DFT results

| formula | case | theory | remark | transition level above valence band of amorphous La2O3 (+1/0) [eV] | transition level below conduction band of amorphous La2O3 (+1/0) [eV] | transition level above valence band of amorphous SiO2 (+1/0) [eV] | transition level below conduction band of amorphous SiO2 (+1/0) [eV] |
|---|---|---|---|---|---|---|---|
| interstitial H near the a-La2O3/a-SiO2 interface | 2.8 Å into the amorphous La2O3 from interface 1, bonded to 1 La + 1 O at charge +1, bonded to 4 La at charge -1 | hybrid DFT (HSE06) | one site in one model; a metastable level; the H stays a proton, with its electrons on the stack's own atoms; this method missed its lab check | 4.13 | 0.60 | 6.23 | 1.24 |